compound, space group, system, functional, principal ⁹Be hyperfine value (smallest in size) [MHz], principal ⁹Be hyperfine value (middle in size) [MHz], principal ⁹Be hyperfine value (largest in size) [MHz]
h-boron nitride, "P6_3/mmc, No. 194", "B_N–Be_B center, at the measured lattice, charge 0, spin 1/2, about Cs symmetry, nucleus: Be with 3 N at 1.59 to 1.92 Å, part of the defect, 2.15 Å from the atom with the most spin", DFT-HSE06, -4.75, -4.97, -9.75